an unsupported 6-cation-layer (010) slab cleaved from ferroelectric o-ZrO2 (Pca21) (polar axis: c, adsorbed HCl: 1 per face, cell area: 27 Å²) was studied in r2SCAN on r2SCAN+rVV10 geometries (remark: not checked against measurements), where its surface formation energy (mean of both faces, relative to the crystal and free HCl at 0 K) equals 0.67 J/m2, its energy with respect to the bulk monoclinic (P21/c) phase and isolated HCl at 0 K equals 237.0 meV per cation, its bulk energy difference ΔE, parent phase minus monoclinic (P21/c) phase equals 50.0 meV per cation and its ΔE per adsorbed HCl with respect to the clean film (negative when adsorption is favored) equals -1.995 eV.

Within one-shot HSE06 on r2SCAN+rVV10 orbitals and geometries, an unsupported (010) nanosheet comprising 6 cationic layers of m-HfO2 (P21/c) (surface peroxide formed by adding 1 O to each face of the 26 Å² cell) (remark: not checked against measurements) is found to have a surface formation energy (mean of both faces, relative to the crystal and free O2 at 0 K) of 1.51 J/m2, an energy with respect to the bulk monoclinic (P21/c) phase and isolated O2 at 0 K of 415.2 meV per cation, an adsorption energy per O atom as peroxide, relative to the bare film and O2 (negative if favorable) of 0.135 eV and an ionisation potential shift relative to the clean slab (measured from the bulk valence band maximum, averaged over the two faces) of -0.10 eV.